Calculated properties

1. SiI3CH3 adsorbate on the silicon-terminated (112) face of tetragonal-phase MoSi2: rev-vdW-DF2 (remark: this method missed its lab check on binding energies) free energy of adsorption with harmonic vibrational contributions at 200 °C and 10 Pa 0.57 eV, free energy of adsorption with harmonic vibrational contributions at 300 °C and 10 Pa 0.84 eV, free energy of adsorption with harmonic vibrational contributions at 400 °C and 10 Pa 1.10 eV
2. BiSbTe3 (P2/m), point defect Zr_Bi, ordered alloy, chemical potentials referenced to the elemental phases: hybrid DFT (HSE06) (remark: an unsure finite-size correction; a hybrid suits this metal reservoir poorly; not checked against measurements) defect formation energy E^f for a mid-gap Fermi level -2.06 eV, most stable charge state with the Fermi level at midgap 1 e, formation energy at the VBM for charge state +1 -2.37 eV
3. indium arsenide, point defect Sn_In, in the q = +1 charge state: DFT (r2SCAN) d_Sn–As (4 nearest As) 2.64 angstrom
4. splitting of CHNH2* into NH2* and CH* on the Al3Ta(110) surface with aluminum as the outermost layer: optB88-vdW//rev-vdW-DF2 (remark: not checked against measurements) reaction energy E_rxn, non-interacting separate adsorbates -1.17 eV
5. columnar-ordered In-substituted wurtzite AlN (In on 8.33% of cation sites, filled columns parallel to the c axis), Al44In4N48 supercell, cell shape and volume relaxed to zero stress: hybrid DFT (HSE06) stiffened longitudinal acoustic velocity along c 10.33 km s⁻¹
6. germanium, point defect Zr_Ge, charge-neutral defect, Zr displaced from the lattice site after relaxation: DFT (r2SCAN) smallest eigenvalue of the on-site force-constant matrix of Zr 4.5 eV/Å², on-site force constant of Zr along the intermediate principal axis 15.7 eV/Å², largest eigenvalue of the on-site force-constant matrix of Zr 15.7 eV/Å²
7. fluorine substituting for oxygen in amorphous indium gallium oxide with In:Ga = 1:2, O site originally coordinated by three Ga at 1.90, 1.90 and 1.97 Å and one In at 2.54 Å: HSE06 (relaxed in HSE06) (remark: a learned potential made the glass; not checked against measurements; one site in one model) energy of reaction of ½F2 with the oxygen vacancy of charge 0 to give a filled site of charge +1 (Fermi level at the bottom of the conduction band, negative if energetically favourable) -4.50 eV, energy of reaction of ½F2 with the oxygen vacancy of charge +2 to give a filled site of charge +1 (Fermi level at the bottom of the conduction band, negative if energetically favourable) -4.56 eV
8. amorphous InGaZnO4 quenched at 270 K/ps, O atom (bonded to 1 In, 1 Ga and 2 Zn; to 1 In, 1 Ga and 1 Zn without the defect; 3.51 Å from the defect) at an O vacancy (charge +2; the missing O was bonded to 1 In, 1 Ga and 1 Zn; nearest metals In at 1.9 Å, Zn at 2.0 Å, Ga at 2.5 Å, Ga at 3.1 Å and Ga at 3.3 Å): HSE06 on r2SCAN geometries (remark: such values missed their lab check; a learned potential made the glass) C_Q(¹⁷O) -3.56 MHz
9. copper (Fm-3m), densely packed, square-faceted A step on the (111) facet, one atomic layer in height, derived from (335) without reconstruction, steps separated by terraces of width 8.0 Å: DFT (PBEsol) step relaxation energy per period (unrelaxed minus relaxed) 44 meV, number of extra broken bonds per step period relative to the terraces (3.03 Å cutoff) 2, step-edge repeat length 2.52 angstrom, h_step 2.06 angstrom
10. unsupported 10-cation-layer slab model of the (01-12) surface of α-Al2O3 (corundum, R-3c), pristine surface, indexed using lattice parameters 4.8, 4.8 and 13.0 Å: r2SCAN+rVV10 (remark: this method missed its lab check) (d_1,2 − d_bulk)/d_bulk for cation planes numbered from the surface (mean over both sides of the slab) -9.8 %, (d_2,3 − d_bulk)/d_bulk for cation planes numbered from the surface (mean over both sides of the slab) 2.8 %, (d_3,4 − d_bulk)/d_bulk for cation planes numbered from the surface (mean over both sides of the slab) -1.2 %, (d_4,5 − d_bulk)/d_bulk for cation planes numbered from the surface (mean over both sides of the slab) 0.0 %, (d_5,6 − d_bulk)/d_bulk for cation planes numbered from the surface (mean over both sides of the slab) -0.1 %
11. amorphous In-Ga mixed oxide with a molar In-to-Ga ratio of 3:1, O atom (bonded to 3 In at 1.99 to 2.17 Å), defect-free quenched configuration #4: LAK on r2SCAN geometries (remark: such values missed their lab check; a learned potential made the glass) C_Q(¹⁷O) 5.12 MHz
12. bare (0001)-oriented cobalt surface, Al atom (in CH3Al; bonded to C, and to 3 Co of the surface) of reacted AlMe2Cl (split into CH3Al (on Co), CH3 (on Co) and Cl (on Co)), adsorption density 1.19 nm⁻²: PBEsol ΔSCF on r2SCAN+rVV10 geometries (remark: its lab check passed, but had no case like this; its calibration, in a metal, may not carry over; other products may be lower) Fermi-referenced Al 2p3/2 XPS binding energy calibrated to a single measured peak 72.54 eV